Formula, Symmetry, Case, Functional, Remark, Result
triclinic BaNb₂O₈Sn, P1̄, "neutral oxygen vacancy (site 2 of 3), periodic cell with 36 atoms", RS-DDH, -, computed largest E_g near the Fermi energy 3.558 eV; computed energy gap between occupied and unoccupied states 3.417 eV
monoclinic NOTa, C2/m, "rhenium substitutional on tantalum (next to 3 N and 3 O), substitution level 1/12", HISS, -, computed energy gap between occupied and unoccupied states 1.939 eV
rhombohedral Mg₃O₇Zn₄, R3, "neutral magnesium vacancy, periodic cell with 28 atoms", DFT (r2SCAN), -, net spin magnetic moment per cell 2 μB; max. atomic spin moment m_s 0.304 μB
orthorhombic GeRh, Pnma, "(0 0 1) slab, 6.5 Å thin film", DFT (PBEsol), -, avg. NN distance r_NN 2.436 Å; extent of the slab's atomic coordinates along the surface normal 5.457 Å; smallest interatomic separation 2.429 Å
URh2Ge2, Cmme, -, DFT (PBEsol), not the ground state, cell length a 5.835 Å; cell parameter along the b axis 5.840 Å; unit cell dimension c 10.01 Å
hexagonal Au₄BaSr, P6/mmm, "neutral strontium vacancy, 24-atom supercell, referenced to the pure elements", DFT (r2SCAN), -, E_form 3.40 eV
cubic AlIrRhZn, F4̄3m, "(1 1 0) slab, 8.4 Å thin film", OFR2, -, work function φ 4.76 eV
monoclinic F₆Ge₂Pb, C2/m, "(0 1 0) slab, 13.9 Å thin film", HISS+SOC, -, computed energy gap 4.61 eV
orthorhombic GeNi₂SiTi₂, Pmc2₁, -, MACE-MPA-0 (machine-learned potential), -, formation energy from the elements -0.76 eV atom⁻¹
tetragonal CuOSSc, P4/nmm, "(1 0 0) slab, 7.2 Å thin film", DFT (LDA), "doubtful: the cells may differ in a second way, such as a distortion that only some of them made, so their differences needn't come from the stated change", electron affinity (EA) 2.85 eV
HfSiTi, -, "film with its surfaces parallel to the (101) planes, approximately 10 Å thick, indexed in the unit cell of the ordered structure", DFT (PBEsol), -, work function φ 3.18 eV
MoPd3, I4/mmm, -, hybrid DFT (HSE06), doubtful: it includes the strain energy of another functional's geometry, formation energy from the elements -0.06 eV atom⁻¹
SrRu2O6, P-31m, "Si substituting for O, 5.56% Si", rVV10, -, computed energy gap between occupied and unoccupied states 0.000 eV
hexagonal AlAu₂Ca, P6₃/mmc, -, DFT (PBEsol), -, compression modulus 69 GPa
Bi2AsS, R-3m, "(11-20) surface, 8.0 Å film", hybrid DFT (HSE06), -, work function φ 4.04 eV
monoclinic IrRuY₄, C2/c, "neutral ruthenium vacancy, periodic cell with 24 atoms", DFT (PBEsol), -, average DOS within approximately ±0.4 eV of the Fermi level 0.928 states/eV per atom
tetragonal IrRuSi₂Y, I4̄m2, "palladium substitutional on ruthenium, doped with 20% palladium", hybrid DFT (HSE06), -, average DOS within approximately ±0.4 eV of the Fermi level 0.258 states/eV per atom
orthorhombic AuLa₅Rh₂, Fmmm, "ruthenium substitutional on rhodium, substitution level 1/8", SevenNet-0 (machine-learned potential), -, energy of substitution 0.86 eV
tetragonal AsNi₅Zr, P4/mmm, "gallium substitutional on arsenic, substitution level 1/4", MS0, -, average DOS within approximately ±0.4 eV of the Fermi level 0.387 states/eV per atom
monoclinic Mo₄NbSSe₉, Cm, -, r2SCAN+D3(BJ), -, average volume per atom 20.3 Å3/atom
rhombohedral Au₂In₂Pd₃, R3̄m, -, hybrid DFT (HSE06), -, average DOS within approximately ±0.4 eV of the Fermi level 0.275 states/eV per atom
hexagonal AgScSn, P6₃mc, "indium substitutional on tin, substitution level 1/12", DFT (r2SCAN), doubtful, energy of substitution 0.38 eV
trigonal Ge₄Ni₆Pt, P3m1, "indium substitutional on germanium (site 1 of 4), substitution level 1/12", DFT (PBEsol), -, average DOS within approximately ±0.4 eV of the Fermi level 0.568 states/eV per atom
Pd5Zn4Al, P4/mmm, "(110) surface, 6.6 Å film", DFT (r2SCAN), -, average DOS within approximately ±0.2 eV of the Fermi level 0.373 states/eV per atom